Computed values

Within DD-PBE0 on HSE06 geometries, a hydrogen interstitial (H<sub>i</sub>) in diamond cubic silicon (charge 0, spin 1/2, about D3d symmetry, nucleus: Si with 4 Si at 2.35 to 2.36 Å, 4.15 Å from the atom with the most spin, mean of 6 alike) (remark: this charge is never the stable one; probably depends on the cell's size; the isotropic part lacks core polarization) is found to have a ²⁹Si isotropic hyperfine coupling constant of -6.64 MHz and an axial spin-dipolar term b of the ²⁹Si A-tensor (A∥ = a<sub>iso</sub> + 2b) of -0.06 MHz.